- Se at the site of a nitrogen dangling bond with three Ga neighbours, near the interface of a HfO₂ on GaN(0001) stack, 1.2 Å deep in GaN, interface 2, N-face (000-1) GaN/HfO₂: hybrid DFT (HSE06) (remark: one site in one model; not checked against measurements) passivation reaction energy (negative if exothermic) exchanging atoms with trigonal Se and N2 molecules (Fermi level at mid-gap of GaN) -0.15 eV
- Co diffusion along the Σ5 (310)[001] symmetric tilt grain boundary in fcc Rh: DFT (PBEsol) (remark: the same calculation in r2SCAN missed its lab check) substitutional Co energy relative to the most stable Co site there 0.00 eV, substitutional cobalt–rhodium vacancy pair energy relative to the most stable cobalt state there 1.46 eV, ΔE_int for Co (interstitial or interstitialcy, relative to the most stable Co state there) 0.52 eV
- SiH₂I₂* → SiHI₂* + H* on Ni/Si-terminated NiSi(111) with 1.9 acac per nm², 1.54 nm² cell, acac: acetylacetonate: harmonic transition-state theory on r²SCAN+rVV10//rev-vdW-DF2 (remark: the same calculation in rev-vdW-DF2 missed its lab check on clean surfaces' barriers; a lower path may have been missed; the saddle is mainly another motion than the bond's breaking) log₁₀ of the forward rate constant kf (s⁻¹) at 200 °C 11.6, log₁₀ of the forward rate constant kf (s⁻¹) at 300 °C 11.7, log₁₀ of the forward rate constant kf (s⁻¹) at 400 °C 11.8, log10 of the reverse reaction rate per site in s⁻¹ at unit coverages and 300 °C 0.6, log10 of the reactive uptake coefficient at 300 °C, excluding site blocking by the layer -0.3
- atomic O adsorbed on Si-terminated TaSi2(10-12) precovered with 5.9 O per nm², 1.53 nm² cell: rev-vdW-DF2 (remark: this method missed its lab check on clean surfaces; the surface itself rearranges) formation energy ΔEf with respect to gaseous H₂O and H₂ -1.74 eV, ΔE_ads relative to the clean surface (positive = weaker adsorption) -0.25 eV
- am-Ga₂O₃, Ga atom (neighbours O at 1.85, 1.87, 1.89 and 2.06 Å; nearest metal Ga at 2.61 Å; 5.06 Å from the defect) at an O vacancy holding one H (charge 0; as H on metal; the missing O was bonded to 3 Ga; nearest metals Ga at 1.5 Å, Ga at 2.0 Å, Ga at 3.0 Å, Ga at 3.2 Å and Ga at 3.3 Å): LAK on r²SCAN geometries (remark: not checked against measurements; a learned potential made the glass; the isotropic part lacks core polarization; this form is never the stable one in HSE06) isotropic hyperfine coupling a_iso of gallium-69 1032 MHz, smallest-magnitude principal component of the ⁶⁹Ga HFC tensor 991 MHz, ⁶⁹Ga HFC tensor principal value of intermediate magnitude 995 MHz, principal value of A(⁶⁹Ga) with the largest magnitude 1112 MHz
- amorphous In-Ga-Zn oxide (In:Ga:Zn = 2:1:3), Ga atom (bonded to 5 O; to 4 O without the defect; 2.87 Å from the defect) at interstitial H (charge +1; as a hydroxyl; nearest metals Zn at 2.6 Å, Ga at 2.8 Å, In at 2.8 Å, In at 2.8 Å and Ga at 2.9 Å): HSE06 on r²SCAN geometries (remark: such values missed their lab check; a learned potential made the glass; includes a lasting rearrangement of the glass) gallium-71 quadrupolar coupling C_Q 22.1 MHz
- amorphous In-Zn oxide (In:Zn = 1:1), O atom (bonded to 2 In and 2 Zn; 3.84 Å from the defect) at interstitial H (charge +1; as a hydroxyl; nearest metals In at 2.6 Å, Zn at 2.6 Å, In at 2.6 Å, In at 2.7 Å and In at 3.2 Å): HSE06 on r²SCAN geometries (remark: such values missed their lab check; a learned potential made the glass) nuclear quadrupole coupling constant C_Q of ¹⁷O 2.26 MHz
- breaking of the Al-N bond in a cluster model of AlN, AlF₂(H₂O)-NHAl(OH)₂(H₂O), on reaction with F⁻ in the aqueous phase, 3 additional explicit H₂O, etchant at 1 mol L⁻¹, path starting with binding of the new group at the metal center: LC-ωPBE-D3(BJ)/SMD//B3LYP-D4 (remark: this method missed its lab check; the change with temperature is unreliable; the metal has fewer neighbors than in many solids, so may react far more easily than its film; the metal may hold too few waters; ωB97M-V's barriers on metals are below measured ones; forms with a further bridge, which can be much lower, were left out) lg(k/s⁻¹) per bond from Eyring theory at 80 °C and c(etchant) = 1 mol/L 5.3
- 4H-SiC (space group P63mc), Mg on Si's site next to N on C's site, in its lowest form at each charge: hybrid DFT (HSE06) (remark: not checked against measurements) algebraically smallest eigenvalue of Pij, the elastic dipole tensor, in the +1 charge state with EF at the valence-band edge (positive if the crystal expands) -0.4 eV, intermediate principal value of the force dipole tensor (elastic dipole, positive for dilation of the crystal) in the +1 charge state, EF at the valence band top 5.5 eV, most positive principal value of the elastic dipole tensor for charge state +1, Fermi level pinned at the VBM (positive for an expansive defect) 14.0 eV
- tetragonal SrTiO3 (space group I4/mcm), Cr on Ti's site, charge 0, spin 1, about C1 symmetry, nucleus: O with 1 Cr at 1.81 Å, 1 Ti at 2.12 Å and 2 Sr at 2.63 to 2.67 Å, 1.81 Å from the atom with the most spin: PBEsol on HSE06 geometries (remark: some of the distortion may be the host's own) isotropic hyperfine parameter a for ¹⁷O 1.83 MHz, ¹⁷O anisotropic HFCC A_aniso (A∥ = A_iso + 2A_aniso) -6.54 MHz, Voronoi spin population of the atom 0.017 electrons
- amorphous indium-gallium oxide (1:2 In:Ga), O atom (bonded to 3 Ga; 3.68 Å from the defect) at interstitial H (charge -1; as a hydroxyl; nearest metals Ga at 2.4 Å, Ga at 2.5 Å, Ga at 2.5 Å, In at 2.9 Å and Ga at 3.2 Å): LAK on r²SCAN geometries (remark: such values missed their lab check; a learned potential made the glass; metals trap two of the electrons, and in HSE06 such forms are almost never as stable as charge +1) nuclear quadrupole coupling constant C_Q of ¹⁷O 4.85 MHz
- perovskite polymorph of RbNbO₃, stress-free, space group Amm2, pseudocubic axes a ≤ b ≤ c: DFT (PBEsol) (remark: not checked against measurements; the perovskite cell is probably only metastable; one mode may be slightly unstable) mean bridging-anion bond angle between neighbouring octahedra 170.5 degrees, maximum deviation of the cell angles from 90° 0.3 degrees
- amorphous indium-gallium oxide (1:5 In:Ga), O atom (bonded to 1 In and 2 Ga; 2.69 Å from the defect) at an O vacancy with one H 3.0 Å away (charge -1; as H on metal; the missing O was bonded to 3 Ga; the metals nearest to the vacant site are Ga at 1.4 Å, Ga at 1.7 Å, Ga at 2.2 Å, Ga at 3.5 Å and Ga at 3.5 Å): DFT (r2SCAN) (remark: not checked against measurements; a learned potential made the glass; metals trap two of the electrons, and in HSE06 such forms are almost never as stable as charge +1; includes a lasting rearrangement of the glass; without the cell's charged background, about 0.2 eV higher per unit of positive charge; with the core hole its sign may differ) ΔEB(O 1s, initial state) with respect to the pristine-film O average 0.18 eV, initial-state O 1s core-level shift (CLS) from the same atom's binding energy in the pristine structure -0.12 eV
- Ru(0001)/w-Zn₀.₆₇Mg₀.₃₃O(0001)/Ru(0001) junction in short circuit, 8-cation-layer film, minority cations ordered in zigzag chains, hcp-Ru electrodes strained to the film lattice, monodomain model with sharp interfaces: RPBE on r²SCAN+rVV10 geometries (remark: the same calculation in r2SCAN+rVV10 missed its lab check; a band edge is near the Fermi level in r2SCAN+rVV10, so carriers may spill into the film; includes any change in the interface's bonding) ΔΦB for electrons (P away from electrode − P toward electrode) -0.99 eV
- one Cu adatom on strained Au(111) (εxx = εyy = +1.5%): r²SCAN+rVV10 (remark: this method missed its lab check on metal adatoms) Eb of the adatom relative to the free atom (negative = bound) -3.147 eV
- O_i point defect near the interface of a-HfO₂ on a-InGa₃Zn₂O₈, interface 2, 0.1 Å into a-HfO₂, charge +2: bonded to 1 In + 2 O, charge -2: bonded to 2 Ga + 1 In + 1 Zn: hybrid DFT (HSE06) (remark: one site in one model; the glass itself may hold the carrier; the defect moves or rebonds away from this site; its depth differs with its charge; this method missed its lab check; includes rebonding) configuration-coordinate difference ΔQ between the +2 and +1 charge states 27.1 amu^½ Å
- α-cristobalite SiO2(101) with 4.9 single silanols per nm², reaction O-SiH3* + MeOH → O-SiH2(OMe)* + H2 (co-reactant's ligand exchange; following O-H* + SiH3(NiPr2) → O-SiH3* + HNiPr2; the grafted Si is bonded to one O of the surface), 1.63 nm² cell: rev-vdW-DF2//r²SCAN+rVV10 (remark: not checked against measurements) adsorption energy prior to reaction (negative values indicate binding) -0.77 eV, reaction energy with reactants and products at infinite separation -1.27 eV, reaction energy ΔE from non-interacting reactants to adsorbed products, desorption not included -1.33 eV, ΔE_des (gaseous product) 0.06 eV
- short-circuited RuAl(110)/Hf₀.₅Zr₀.₅O₂(001)/RuAl(110) capacitor with a ferroelectric Pca2_1 film, 8 cation monolayers, ordered alloy, CsCl-type RuAl adapted to the film's in-plane lattice, sharp single-domain model, polarization taken relative to cubic fluorite, top interface with 1/2 additional N per outermost cation, polarization pointing from the bottom interface toward the top: PBEsol on r²SCAN+rVV10 geometries (remark: the same calculation in HSE06 missed its lab check) EC − EF at the interface that the polarisation points away from 1.39 eV, φBn at the interface where P points from the film into the electrode 1.23 eV, EF − EV at the interface that the polarisation points away from 2.66 eV, hole SBH at the interface on the head side of the polarization vector 2.82 eV
- reaction CHCHCHC* → C₂H₂* + CHC* on Si/Ti-terminated C54-TiSi₂(131) (axes a < b < c): rev-vdW-DF2 (remark: this method missed its lab check) Ea from the adsorbed reactant 1.93 eV
- one Ti adatom on the Ru(0001) surface biaxially compressed by 1.5%: RPBE (remark: not checked against measurements) minimum activation energy for surface diffusion by hopping 0.350 eV
- amorphous In-Ga-Zn oxide (In:Ga:Zn = 3:1:1), In atom (bonded to 5 O; to 6 O without the defect; 3.01 Å from the defect) at an O vacancy with one H 3.9 Å away (charge +1; as H on metal; the missing O was bonded to 1 In and 3 Zn; the metals nearest to the vacant site are Zn at 2.0 Å, Zn at 2.1 Å, Zn at 2.4 Å, In at 2.5 Å and In at 3.0 Å): HSE06 on r²SCAN geometries (remark: such values missed their lab check, which had only other elements; a learned potential made the glass; the sign means little, as η is near 1) ¹¹⁵In quadrupolar coupling constant C_Q -247 MHz
- vapor-phase conversion of Sn(C₂H₅)(CH₃)₃ and Zn(C₂H₅)₂ into Sn(C₂H₅)₂(CH₃)₂ and Zn(C₂H₅)(CH₃) by exchange of ligands: transition-state theory with Eckart tunneling on ωB97M-V//ωB97X-D3(BJ) (remark: not checked against measurements) log10 k at 100 °C (high-pressure limit, k in cm³ molecule⁻¹ s⁻¹) -35.2, log10 k at 200 °C (high-pressure limit, k in cm³ molecule⁻¹ s⁻¹) -31.2, log10 k at 300 °C (high-pressure limit, k in cm³ molecule⁻¹ s⁻¹) -28.6, log10 k at 400 °C (high-pressure limit, k in cm³ molecule⁻¹ s⁻¹) -26.7
- gaseous Si(OMe)3(Me-amd), name: (N,N'-dimethylacetamidinato)trimethoxysilane: binary-encounter-Bethe (BEB) theory on Hartree-Fock orbitals with an ωB97M-V threshold (remark: this method missed its lab check) maximum total electron-impact ionization cross section 28.8 Å²
- amorphous Ga-Zn oxide (Ga:Zn = 5:1), O atom (bonded to 3 Ga; 3.52 Å from the defect) at interstitial H (charge +1; as a hydroxyl; nearest metals Ga at 2.3 Å, Ga at 2.4 Å, Ga at 2.7 Å, Ga at 2.9 Å and Ga at 3.0 Å): LAK on r²SCAN geometries (remark: such values missed their lab check; a learned potential made the glass) nuclear quadrupole coupling constant C_Q of ¹⁷O 4.48 MHz